Calculated properties

When SiMeCl3 adsorbed on bare W(110) (coverage 0.88 per nm², intact) is calculated with r2SCAN+rVV10 (remark: at best metastable, as a reacted form is lower in r2SCAN+rVV10), the closest bonding distance of adsorbate Cl to surface W is 2.74 Å, the maximum change in Si–Cl bond length upon adsorption is 0.038 Å, the maximum change in Si–C bond length upon adsorption is -0.009 Å and the maximum change in C–H bond length upon adsorption is 0.005 Å.
We ran r2SCAN+rVV10 on tricarbonyl(trimethylenemethane)ruthenium adsorbed on a full inhibitor layer of hexanethiol (bound by HexSH → C6H13S* + ½ H2; 5.7 per nm²), less one molecule per cell, on clean Ru(0001) surface (lateral cell area: 1.57 nm²) (remark: not checked against measurements) and found that its molecular adsorption energy, E(surface + molecule) − E(surface) − E(molecule) is -0.59 eV.
We ran PBE0-D3(BJ)//ωB97X-D3(BJ) on the gas-phase dissociative electron attachment e⁻ + MoOI2 → MoI2 + O⁻ (remark: not checked against measurements) and found that its thermodynamic threshold (T = 0 K) is 4.99 eV.
We ran rev-vdW-DF2 on the reaction MoO2(C2H5)F* → MoO2(C2H4)F* + H* on Mo(110) (remark: this method missed its lab check) and found that its intrinsic activation energy of the surface step, from the adsorbed reactant is 0.45 eV.